Calculated properties

When MoO(CH3)(a) → MoO(a) + CH3(a) on the molybdenum (110) surface is calculated with harmonic transition-state theory on optB88-vdW//rev-vdW-DF2 (remark: the same calculation in rev-vdW-DF2 missed its lab check on barriers), the base-10 logarithm of the forward reaction rate constant in s⁻¹ at 200 °C is 8.5, the base-10 logarithm of the forward reaction rate constant in s⁻¹ at 300 °C is 9.3, the base-10 logarithm of the forward reaction rate constant in s⁻¹ at 400 °C is 9.8 and the log₁₀(k_−1/s⁻¹), reverse step, per site with θ = 1 for each reacting adsorbate, T = 300 °C is 10.0.